## Mn4C [Pm-3m, #221]
r2SCAN results
mean atomic volume: 12.8 Å³ per atom

## Mn12Fe17 [I-43m, #217]
r2SCAN results
remark: not an altermagnet
current spin polarization along the optimal direction: 0.00 %
max. AM spin splitting: 0.00 eV
mean altermagnetic band splitting: 0.000 eV